{"compound": "surface reaction NH3(ads) + F(ads) → NH2(ads) + HF(ads) on Ru(0001) bearing 11.8 preadsorbed F per nm²", "system": "cell cross-section 1.02 nm^2", "method": "r²SCAN+rVV10//rev-vdW-DF2", "remark": "the same calculation in rev-vdW-DF2 missed its lab check on clean surfaces' barriers; it binds differently on the clean surface", "coverage-induced shift of the transition-state energy from its clean-surface value, both relative to the gas phase [eV]": 0.91}
{"compound": "decomposition of AlH3(N(CH3)3)* to AlH3* + N(CH3)3* on Ir(111) with a preadsorbed Cl layer of 6.8 nm⁻²", "system": "cell cross-section 1.03 nm^2", "method": "optB88-vdW//rev-vdW-DF2", "remark": "the same calculation in rev-vdW-DF2 missed its lab check on clean surfaces' barriers; only an estimate, as no saddle converged; the clean surface's value is doubtful", "coverage-induced shift of the transition-state energy from its clean-surface value, both relative to the gas phase [eV]": -0.20}
{"compound": "reaction Rh(C2H4)2(acac)* → Rh(C2H4)2* + acac* on Rh(111) precovered with 15.9 Zn per nm²", "system": "1.57 nm² cell, acac: acetylacetonate", "method": "RPBE//rev-vdW-DF2", "remark": "DFT didn't follow the whole path; it binds differently on the clean surface", "coverage-induced shift of the transition-state energy from its clean-surface value, both relative to the gas phase [eV]": 1.43}